DFT results

With r²SCAN, intrinsic part, bands filled at 300 K, we obtain for Mg$_{2}$Ta$_{3}$In$_{3}$Bi$_{7}$ (P4/nmm) a r2SCAN SHC of 111 ħ/e S/cm. Calculations on Pd3Se4 (C2/m) with r²SCAN+rVV10 yield a ΔH$_{f}$ of -0.32 eV/atom. Calculations on OsO2Br2 (I4/mmm) with r²SCAN+rVV10 yield a volume of 20.6 Å³/atom. Calculations on Mg3(SeO4)2F2 (P21/c) with a calculation of effective masses (r²SCAN on HSE06's structure, without spin-orbit coupling) yield an electron DOS mass of 0.58 m_0, a DOS effective mass m$_{d}$* for holes of 14.36 m_0, an avg. m$_{h}$* of 9.44 m_0, a closest approach in energy of the next band to the lowest conduction band in the vicinity of the CBM of 1.09 eV, an electron effective mass in the lightest direction of 0.56 m_0 and an effective electron mass m$_{n}$* in the direction of largest mass of 0.65 m_0. Calculations on BeSiS$_{3}$ (P4$_{2}$/mnm) with G0W0 from r²SCAN yield a smallest direct quasiparticle gap from G0W0 on top of r2SCAN of 4.83 eV and a G₀W₀/r²SCAN gap difference E$_{g}$(direct) − E$_{g}$(fundamental) of 0.45 eV. Calculations on ScSnS3 (R-3) with r²SCAN+rVV10 yield a volume of 24.4 Å³/atom. With r²SCAN+rVV10, we obtain for Ti$_{5}$SnTe$_{2}$ (I4/mcm) a volume of 18.4 Å³/atom. With HSE, we obtain for Ag3AuIn2Ga2Te8 (P-4) a calculated energy band gap of 0.89 eV. Calculations on BiCu$_{2}$O$_{4}$ (P2/m) with r²SCAN+U yield a K$_{0}$ of 48 GPa. Calculations on Be3PdTe4 (P42/mmc) with r²SCAN+rVV10 yield a ΔH$_{f}$ of -0.39 eV/atom. Calculations on TlYSe$_{4}$ (I4/mcm) with r²SCAN+rVV10 yield a D$_{calc}$ of 6.36 g cm⁻³, an energy relative to the most stable decomposition products of 10 meV/atom and an E$_{coh}$ of 3.98 eV/atom. With r²SCAN, we obtain for LuHfC$_{2}$ (R$\bar{3}$m) a volume of 13.4 Å³/atom. With r²SCAN, from the optical spectrum, we obtain for WB$_{4}$ (P6$_{3}$/mmc) a free-carrier plasma energy of 3.31 eV. With r²SCAN, we obtain for MgZnO2 (P3m1) a D$_{calc}$ of 4.28 g cm⁻³, an energy relative to the most stable decomposition products of 53 meV/atom and an E$_{coh}$ of 4.47 eV/atom. With r²SCAN, we obtain for the (110) surface of willemite-II Si3N4 (I-43d) a valence band maximum below the vacuum level of 7.36 eV. With Meep, on r²SCAN, we obtain for MoAlGe (Fdd2) (gap: HSE06, wavelength: 365, period: 100, width: 30, height: 150) a wire-grid polarizer extinction ratio at 365 nm of 42.9 dB and a wire-grid transmittance T at λ = 365 nm of 59 %.